formula & symmetry & system & functional & calculated bandgap [eV] \\
\hline
Mo2STe3 & Pmn21 & sheet, 1 layer & GW (G₀W₀@HSE06) & 1.98 \\
L12 ZrPt3 & Pm-3m & - & HSE & 0.00 \\
BaMnPF & P4/nmm, No. 129 & - & r2SCAN+rVV10 & 0.00 \\
Mg₄Sc₅Al (110) surface & P4/mmm, No. 123 & film 7.4 angstroms in thickness & HSE & 0.00 \\
YScAsTe & R3m, No. 160 & - & r2SCAN+D3(BJ)-ATM & 0.00 \\
ZrPtSi₂ & Cmcm, No. 63 & - & HSE & 0.00 \\
CsPdCl₃ & Ibam, No. 72 & - & HSE & 3.21 \\
ordered Hf₀.₅Zr₀.₅Pd₂In (11-20) surface & P-6m2, No. 187 & film 4.5 angstroms in thickness & HSE & 0.00 \\